Calculated properties

[transition-state theory on optB88-vdW//r2SCAN+rVV10] β-Si3N4(0001) with 6.0 OH and 6.0 NH per nm², reaction O-H* + MoCp2H2 → O-MoH(C5H5)2* + H2 (MoCp2H2 = bis(cyclopentadienyl)dihydridomolybdenum), 1.50 nm² cell, gas at 10 Pa (remark: r2SCAN+rVV10 missed its lab check on sticking probabilities; the slab has a lower form; with estimated vibrations): log10 of the net rate per site in s⁻¹, ignoring competing reactions (150 °C) = -7.0, log10 of the net rate per site in s⁻¹, ignoring competing reactions (250 °C) = -5.7, log10 of the net rate per site in s⁻¹, ignoring competing reactions (350 °C) = -4.8, log10 of the net rate per site in s⁻¹, ignoring competing reactions (450 °C) = -4.1
[transition-state theory on rev-vdW-DF2//r2SCAN+rVV10] amorphous SiO2 surface with an OH density of 4.1 nm⁻², reaction [C2H3O2]* + AlMe2(OiPr) → Me* + [C2H3O2]AlMe(OiPr) (AlMe2(OiPr) = isopropoxodimethylaluminium) at a full inhibitor layer of acetic acid (bound by AcOH + OH* → C2H3O2* + H2O; 3.4 per nm²), 10 Pa gas pressure, 1.45 nm² cell (remark: not checked against measurements; an unconfirmed saddle; one patch of a glass that a learned potential made; the slab has a lower form; with estimated vibrations): log10 of the net rate per site in s⁻¹, ignoring competing reactions (150 °C) = -9.1, log10 of the net rate per site in s⁻¹, ignoring competing reactions (250 °C) = -8.0, log10 of the net rate per site in s⁻¹, ignoring competing reactions (350 °C) = -7.3
[transition-state theory on optB88-vdW//r2SCAN+rVV10] W (110), bare, reaction MoO2Cl2 → MoO2Cl* + Cl* at a full inhibitor layer of butanethiol (bound by BuSH → C4H9* + S* + ½ H2; 2.7 per nm²), less one molecule per cell,, 10 Pa gas pressure, 1.48 nm² cell (remark: not checked against measurements; an upper limit; with estimated vibrations): log10 of the net rate per site in s⁻¹, ignoring competing reactions (250 °C) = 4.2, log10 of the net rate per site in s⁻¹, ignoring competing reactions (400 °C) = 4.2, log10 of the net rate per site in s⁻¹, ignoring competing reactions (550 °C) = 4.1
[transition-state theory on optB88-vdW//r2SCAN+rVV10] TiN (100), bare, reaction [C2H3O2]* + Ru(PhEt)(Et-chd) → [C2H3O2]Ru(PhEt)* + Et-chd (Ru(PhEt)(Et-chd) = (1-ethyl-1,4-cyclohexadiene)(ethylbenzene)ruthenium) at a full inhibitor layer of acetic acid (bound by AcOH → C2H3O2* + ½ H2; 5.6 per nm²), 10 Pa gas pressure, 1.78 nm² cell (remark: not checked against measurements; from a constrained structure, not a true saddle; its electronic state is in doubt; the final products' energy is unknown; with estimated vibrations): log10 of the net rate per site in s⁻¹, ignoring competing reactions (150 °C) = -54.0, log10 of the net rate per site in s⁻¹, ignoring competing reactions (250 °C) = -44.0, log10 of the net rate per site in s⁻¹, ignoring competing reactions (350 °C) = -37.1
[transition-state theory on optB88-vdW//r2SCAN+rVV10] amorphous Al2O3 surface with an OH density of 7.2 nm⁻², reaction O-[C3H9Si]* + MoOF4 → O-MoOF3* + [C3H9Si]F at a full inhibitor layer of (dimethylamino)trimethylsilane (bound by SiMe3(NMe2) + H* → SiC3H9* + C2H7N; 2.7 per nm²), less one molecule per cell,, 10 Pa gas pressure, 1.11 nm² cell (remark: not checked against measurements; an unconfirmed saddle; one patch of a glass that a learned potential made; the slab has a lower form; with estimated vibrations): log10 of the net rate per site in s⁻¹, ignoring competing reactions (250 °C) = 2.3, log10 of the net rate per site in s⁻¹, ignoring competing reactions (400 °C) = 2.0, log10 of the net rate per site in s⁻¹, ignoring competing reactions (550 °C) = 1.5
[transition-state theory on optB88-vdW//r2SCAN+rVV10] bare Ru(0001), reaction [C4H9S]* + HfCpCl3 → Cl* + [C4H9S]Hf(C5H5)Cl2 (HfCpCl3 = trichloro(cyclopentadienyl)hafnium) at a full inhibitor layer of butanethiol (bound by BuSH → C4H9S* + ½ H2; 5.7 per nm²), less one molecule per cell,, 1.57 nm² cell, gas at 10 Pa (remark: not checked against measurements; from a constrained structure, not a true saddle; with estimated vibrations): log10 of the net rate per site in s⁻¹, ignoring competing reactions (150 °C) = -12.6, log10 of the net rate per site in s⁻¹, ignoring competing reactions (250 °C) = -10.6, log10 of the net rate per site in s⁻¹, ignoring competing reactions (350 °C) = -9.2
[transition-state theory on HSE06-D3(BJ)//r2SCAN+rVV10] amorphous HfO2 surface with an OH density of 6.7 nm⁻², reaction PhSH → SPh* + H* (by S-H scission; PhSH = benzenethiol), 10 Pa gas pressure, 1.19 nm² cell (remark: r2SCAN+rVV10 missed its lab check on sticking probabilities; one patch of a glass that a learned potential made; the product can fall back, so it assumes a further step that takes 1 s; with estimated vibrations): log10 of the net rate per site in s⁻¹, ignoring competing reactions (150 °C) = 0.2, log10 of the net rate per site in s⁻¹, ignoring competing reactions (250 °C) = -2.1, log10 of the net rate per site in s⁻¹, ignoring competing reactions (350 °C) = -4.0, log10 of the net rate per site in s⁻¹, ignoring competing reactions (450 °C) = -5.3
[transition-state theory on r2SCAN+rVV10] Cu (111), bare, reaction Mo(MeCp)(CO)2(NO) → C8H6MoNO3* + H* (by C-H scission; Mo(MeCp)(CO)2(NO) = dicarbonyl(methylcyclopentadienyl)(nitrosyl)molybdenum), 10 Pa gas pressure, 0.88 nm² cell (remark: this method missed its lab check on sticking probabilities; a lower path may exist; assumes that the H is carried off; with estimated vibrations): log10 of the net rate per site in s⁻¹, ignoring competing reactions (150 °C) = -5.0, log10 of the net rate per site in s⁻¹, ignoring competing reactions (250 °C) = -4.0, log10 of the net rate per site in s⁻¹, ignoring competing reactions (350 °C) = -3.6, log10 of the net rate per site in s⁻¹, ignoring competing reactions (450 °C) = -3.3